CoFe2Mn2(100) surface in C2/m, #12, 5.7 Å slab
functional: DFT (PBEsol)
average nearest-neighbour interatomic distance: 2.391 Å
film thickness t from the outermost nuclear positions: 4.632 Å
closest atom–atom distance: 2.386 Å

Ti2CN(110) surface in P4/mmm, #123, 6.4 Å slab
functional: DFT (PBEsol)
average nearest-neighbour interatomic distance: 2.075 Å
film thickness t from the outermost nuclear positions: 4.374 Å
closest atom–atom distance: 2.005 Å

Hg4S2SeTe(010) surface in Cm, #8, 10.8 Å slab
functional: DFT (PBEsol)
average nearest-neighbour interatomic distance: 2.556 Å
film thickness t from the outermost nuclear positions: 9.533 Å
closest atom–atom distance: 2.447 Å

HfZrNbN3 in P3m1, (11-20) surface, 9.5 Å film
functional: r2SCAN meta-GGA
average nearest-neighbour interatomic distance: 2.132 Å
film thickness t from the outermost nuclear positions: 7.972 Å
closest atom–atom distance: 2.001 Å

Pt3S3TeSe2, nanosheet
functional: DFT (PBE)
average nearest-neighbour interatomic distance: 2.480 Å
height difference Δz between the highest and lowest atoms: 2.712 Å
lattice parameter a: 6.413 Å
average nearest-neighbor distance around Se (CN = 3): 2.496 Å
average nearest-neighbor distance around Te (CN = 3): 2.642 Å

CaCuP in P63/mmc, (11-20) surface, 6.0 Å film
functional: r2SCAN meta-GGA
average nearest-neighbour interatomic distance: 2.446 Å
film thickness t from the outermost nuclear positions: 4.181 Å
closest atom–atom distance: 2.222 Å

potassium lutetium sulfide (KLuS2) in R-3m, #166, (11-20) surface plane, 8.0 Å slab
functional: r2SCAN meta-GGA
average nearest-neighbour interatomic distance: 2.721 Å
film thickness t from the outermost nuclear positions: 6.459 Å
closest atom–atom distance: 2.527 Å

wurtzite cadmium(II) sulfide(11-20) surface in P63mc, #186, 10.5 Å slab
functional: DFT (PBE)
average nearest-neighbour interatomic distance: 2.522 Å
film thickness t from the outermost nuclear positions: 8.680 Å
closest atom–atom distance: 2.472 Å

GaInAsSb(11-20) surface in R3m, #160, 6.4 Å slab
functional: DFT-LDA
average nearest-neighbour interatomic distance: 2.544 Å
film thickness t from the outermost nuclear positions: 5.110 Å
closest atom–atom distance: 2.443 Å

NbBiLi2O6(11-20) surface in R-3, #148, 5.1 Å slab
functional: DFT-LDA
average nearest-neighbour interatomic distance: 1.921 Å
film thickness t from the outermost nuclear positions: 4.656 Å
closest atom–atom distance: 1.758 Å

rhombohedral Sb in R-3m, (11-20) surface, 15.1 Å film
functional: DFT (PBEsol)
average nearest-neighbour interatomic distance: 2.861 Å
film thickness t from the outermost nuclear positions: 12.66 Å
closest atom–atom distance: 2.804 Å

B4 magnesium selenide(11-20) surface, 10.5 Å slab
functional: r2SCAN meta-GGA
average nearest-neighbour interatomic distance: 2.524 Å
film thickness t from the outermost nuclear positions: 8.690 Å
closest atom–atom distance: 2.481 Å

Al3Ag(11-20) surface in P-6m2, #187, 4.3 Å slab
functional: DFT (PBEsol)
average nearest-neighbour interatomic distance: 2.651 Å
film thickness t from the outermost nuclear positions: 2.875 Å
closest atom–atom distance: 2.633 Å

Cu, (0001) film, about 13 Å thick, with Ir for the outermost Cu
functional: DFT (PBE)
average nearest-neighbour interatomic distance: 2.572 Å
height difference Δz between the highest and lowest atoms: 10.74 Å
nearest-neighbor distance between a substituted site and the rest of the film: 2.668 Å

NbW3S4Se4 in Cm, sheet, 1 layer
functional: r2SCAN+D3(BJ)
average nearest-neighbour interatomic distance: 2.451 Å
height difference Δz between the highest and lowest atoms: 3.434 Å
lattice parameter a: 6.583 Å
cell parameter along the b axis: 11.37 Å

B1 zinc monoxide(110) surface, 10.7 Å slab
functional: DFT (PBE)
average nearest-neighbour interatomic distance: 2.095 Å
film thickness t from the outermost nuclear positions: 9.078 Å
closest atom–atom distance: 2.048 Å

MgGaScO4(11-20) surface in R3m, #160, 5.0 Å slab
functional: DFT (PBE)
average nearest-neighbour interatomic distance: 1.943 Å
film thickness t from the outermost nuclear positions: 3.673 Å
closest atom–atom distance: 1.866 Å

BiSnCuAu(11-20) surface in P3m1, #156, 6.7 Å slab
functional: DFT (PBE)
average nearest-neighbour interatomic distance: 2.707 Å
film thickness t from the outermost nuclear positions: 4.706 Å
closest atom–atom distance: 2.642 Å

MoNb(100) surface in Cmmm, #65, 11.3 Å slab
functional: DFT (PBE)
average nearest-neighbour interatomic distance: 2.712 Å
film thickness t from the outermost nuclear positions: 9.617 Å
closest atom–atom distance: 2.634 Å

BaFe2P2 in I4/mmm, (101) surface, 10.8 Å film
functional: DFT (PBEsol)
remark: doubtful
average nearest-neighbour interatomic distance: 2.385 Å
film thickness t from the outermost nuclear positions: 9.688 Å
closest atom–atom distance: 2.143 Å

WZrTe8(110) surface in P422, #89, 9.1 Å slab
functional: DFT (PBEsol)
average nearest-neighbour interatomic distance: 2.799 Å
film thickness t from the outermost nuclear positions: 8.412 Å
closest atom–atom distance: 2.756 Å

ordered In0.5Al0.5N(11-20) surface in R3m, #160, 5.0 Å slab
functional: DFT (PBEsol)
average nearest-neighbour interatomic distance: 1.894 Å
film thickness t from the outermost nuclear positions: 3.618 Å
closest atom–atom distance: 1.809 Å

InMnNi2(110) surface in Fm-3m, #225, 8.4 Å slab
functional: DFT (PBEsol)
average nearest-neighbour interatomic distance: 2.493 Å
film thickness t from the outermost nuclear positions: 6.967 Å
closest atom–atom distance: 2.444 Å

SrZn2Sb2 in P-3m1, (11-20) surface, 4.5 Å film
functional: DFT (PBEsol)
average nearest-neighbour interatomic distance: 2.756 Å
film thickness t from the outermost nuclear positions: 2.715 Å
closest atom–atom distance: 2.628 Å

Sn3Bi2 in P-3m1, (0001) surface, 7.0 Å film
functional: DFT (PBE)
average nearest-neighbour interatomic distance: 3.139 Å
film thickness t from the outermost nuclear positions: 3.577 Å
closest atom–atom distance: 3.092 Å

ordered PdGe0.5Si0.5(100) surface in Pmn21, #31, 6.9 Å slab
functional: DFT (PBE)
average nearest-neighbour interatomic distance: 2.433 Å
film thickness t from the outermost nuclear positions: 5.161 Å
closest atom–atom distance: 2.367 Å

Cd3Zn2S3Se2 in R3m, (11-20) surface, 6.1 Å film
functional: r2SCAN meta-GGA
average nearest-neighbour interatomic distance: 2.403 Å
film thickness t from the outermost nuclear positions: 4.692 Å
closest atom–atom distance: 2.252 Å

Ni2FeMn(100) surface in I-4m2, #119, 5.3 Å slab
functional: DFT (PBE)
average nearest-neighbour interatomic distance: 2.461 Å
film thickness t from the outermost nuclear positions: 3.699 Å
closest atom–atom distance: 2.419 Å

ordered HgS0.5Te0.5(11-20) surface in R3m, #160, 6.6 Å slab
functional: DFT (PBEsol)
average nearest-neighbour interatomic distance: 2.572 Å
film thickness t from the outermost nuclear positions: 5.033 Å
closest atom–atom distance: 2.464 Å

wurtzite cadmium(II) selenide(11-20) surface, 6.4 Å slab
functional: r2SCAN meta-GGA
average nearest-neighbour interatomic distance: 2.605 Å
film thickness t from the outermost nuclear positions: 4.650 Å
closest atom–atom distance: 2.578 Å

SnCSi(11-20) surface in P3m1, #156, 3.6 Å slab
functional: DFT (PBEsol)
average nearest-neighbour interatomic distance: 2.014 Å
film thickness t from the outermost nuclear positions: 2.808 Å
closest atom–atom distance: 1.799 Å

wurtzite aluminium antimonide(11-20) surface, 6.5 Å slab
functional: DFT (PBEsol)
average nearest-neighbour interatomic distance: 2.653 Å
film thickness t from the outermost nuclear positions: 4.839 Å
closest atom–atom distance: 2.633 Å